ordered Ta0.5Nb0.5Mo6 (space group R-3)
functional: r2SCAN
density: 10.61 g/cm³
mean distance to the nearest neighbour: 2.721 Å
lattice constant a: 11.85 Å
lattice constant c: 5.503 Å
mean distance from Nb to its 8 nearest neighbours: 2.757 Å
mean distance from Ta to its 8 nearest neighbours: 2.761 Å

Ti5Ni4Pd2Al (space group Imm2)
functional: r2SCAN
density: 7.129 g/cm³
mean distance to the nearest neighbour: 2.540 Å
lattice constant a: 4.129 Å
lattice constant b: 12.04 Å
lattice constant c: 6.691 Å
mean distance from Ni to its 13 nearest neighbours: 2.736 Å

Y5BiSc2O12 (space group P1)
functional: r2SCAN
density: 5.395 g/cm³
mean distance to the nearest neighbour: 2.157 Å
lattice constant a: 6.601 Å
lattice constant b: 6.609 Å
lattice constant c: 6.613 Å
mean distance from Y to its 6 nearest neighbours: 2.289 Å

Co2Ni3PtSi6 (space group Pm)
functional: r2SCAN
density: 7.730 g/cm³
mean distance to the nearest neighbour: 2.328 Å
lattice constant a: 5.653 Å
lattice constant b: 3.250 Å
lattice constant c: 7.715 Å
β of the conventional cell: 94.81 °

Ir4Al2InSn3 (space group Pm)
functional: r2SCAN
density: 11.84 g/cm³
mean distance to the nearest neighbour: 2.635 Å
lattice constant a: 5.472 Å
lattice constant b: 4.350 Å
lattice constant c: 7.624 Å
β of the conventional cell: 90.32 °

FeCo3B4 (space group Cmc21)
functional: PBEsol
density: 7.576 g/cm³
mean distance to the nearest neighbour: 1.953 Å
lattice constant a: 6.101 Å
lattice constant b: 7.768 Å
lattice constant c: 5.104 Å
mean distance from Fe to its 7 nearest neighbours: 2.092 Å

InGa3Al8As12 (space group Cm)
functional: r2SCAN
density: 4.281 g/cm³
mean distance to the nearest neighbour: 2.459 Å
lattice constant a: 13.39 Å
lattice constant b: 12.12 Å
lattice constant c: 6.986 Å
β of the conventional cell: 100.1 °

In8Bi4SeS3 (space group C222)
functional: r2SCAN
density: 7.427 g/cm³
mean distance to the nearest neighbour: 2.815 Å
lattice constant a: 8.530 Å
lattice constant b: 11.82 Å
lattice constant c: 8.557 Å
mean distance from Se to its 6 nearest neighbours: 2.977 Å

Sr6LiMgPd6 (space group C2/m)
functional: r2SCAN
density: 5.499 g/cm³
mean distance to the nearest neighbour: 2.893 Å
lattice constant a: 11.24 Å
lattice constant b: 4.414 Å
lattice constant c: 14.56 Å
β of the conventional cell: 90.31 °

Ca2IrPtSn4 (space group Amm2)
functional: r2SCAN
density: 8.664 g/cm³
mean distance to the nearest neighbour: 2.824 Å
lattice constant a: 7.597 Å
lattice constant b: 4.360 Å
lattice constant c: 10.91 Å
mean distance from Ca to its 13 nearest neighbours: 3.357 Å

Rb2Cs2Au8As3P (space group C222)
functional: r2SCAN
density: 6.897 g/cm³
mean distance to the nearest neighbour: 2.749 Å
lattice constant a: 8.518 Å
lattice constant b: 15.06 Å
lattice constant c: 8.513 Å
mean distance from P to its 4 nearest neighbours: 2.331 Å

Ga4Al2PBi5 (space group R3)
functional: r2SCAN
density: 6.554 g/cm³
mean distance to the nearest neighbour: 2.592 Å
lattice constant a: 7.566 Å
lattice constant c: 21.60 Å
mean distance from Bi to its 4 nearest neighbours: 2.742 Å

Pd5O8 (space group F-43m)
functional: PBEsol
density: 6.687 g/cm³
mean distance to the nearest neighbour: 2.039 Å
lattice constant a: 8.687 Å
mean distance from Pd to its 4 nearest neighbours: 2.046 Å

LiAg3Hg2Si2Se8 (space group P1)
functional: PBEsol
density: 5.951 g/cm³
mean distance to the nearest neighbour: 2.402 Å
lattice constant a: 6.834 Å
lattice constant b: 7.190 Å
lattice constant c: 8.062 Å
mean distance from Li to its 4 nearest neighbours: 2.527 Å

CdBe2Se3 (space group Cc)
functional: HSE06
density: 4.995 g/cm³
mean distance to the nearest neighbour: 2.292 Å
lattice constant a: 6.670 Å
lattice constant b: 11.67 Å
lattice constant c: 6.602 Å
β of the conventional cell: 108.1 °

Mg2Ge2Se2STe3 (space group Cm)
functional: r2SCAN
density: 4.848 g/cm³
mean distance to the nearest neighbour: 2.610 Å
lattice constant a: 17.83 Å
lattice constant b: 4.139 Å
lattice constant c: 7.154 Å
β of the conventional cell: 95.97 °